{"compound": "InP (indium(III) phosphide)", "space_group": "F-43m", "system": "primary P recoil, bonded to 4 In, 144-atom cell at 0 K, kicked along [-0.08 -1 -0.75], 33° from pointing at a bonded neighbour, on a line that passes 0.7 Å from the P atom 4.1 Å ahead, one trajectory after a recoil of 15.7 eV", "method": "RPBE on r2SCAN geometries", "remark": "not checked against measurements", "energy stored in the relaxed damage [eV]": 3.44}